First-principles data

Formula, Symmetry, System, Functional, Result
CoAu intermetallic, "R-3m, #166", using the AgAu cell parameters, AM05, average DOS within approximately ±0.2 eV of the Fermi level 1.475 states/eV per atom; Fermi-surface average of vF 2.716 10⁵ m/s; spin polarisation near the Fermi level -79.47 %; maximum atom-resolved spin moment 1.916 μ_B
CuGaOSe, R3m, at 3 GPa, WC, average DOS within approximately ±0.2 eV of the Fermi level 0.405 states/eV per atom; Fermi-surface average of vF 3.034 10⁵ m/s